Computed values

GGA-PBE run on FeCoB2 (No. 31) finished: net magnetization = 0.28 Bohr magnetons per atom
GGA-PBE run on tetrataenite (NiFe), (101) slab, 12.3 Å film finished: net magnetization = 1.67 Bohr magnetons per atom
GGA-PBEsol run on CoRu (R-3m), (11-20) surface, 5.2 Å film (remark: doubtful) finished: net magnetization = 0.73 Bohr magnetons per atom
AM05+U run on Ba2MnSnO6 (No. 164) finished: net magnetization = 0.30 Bohr magnetons per atom
WC run on L12 Ni3Fe (Pm-3m) finished: net magnetization = 1.19 Bohr magnetons per atom [measured: saturation moment per atom = 1.22 μB (single crystal, 300 K, atomically ordered, volume magnetization)]
GGA-PBE run on RbMnBr3 (P63/mmc), (10-10) surface, 19.8 Å film finished: net magnetization = 1.00 Bohr magnetons per atom
SCAN run on CoCu (P-6m2) finished: net magnetization = 0.87 Bohr magnetons per atom
WC run on Co2FeAl (No. 225), (110) slab, 6.0 Å film finished: net magnetization = 1.23 Bohr magnetons per atom
GGA-PBEsol run on Fe2Ni (No. 164), (10-10) slab, 7.0 Å film finished: net magnetization = 1.93 Bohr magnetons per atom
GGA-PBE run on CoAgCuPd (P3m1) finished: net magnetization = 0.51 Bohr magnetons per atom
r²SCAN+rVV10 run on MnPS3 (No. 12), freestanding sheet, 1 layer (remark: not the ground state) finished: net magnetization = 1.00 Bohr magnetons per atom
GGA-PBEsol run on PtCoO2 (R-3m), (11-20) surface, 7.0 Å film finished: net magnetization = 0.18 Bohr magnetons per atom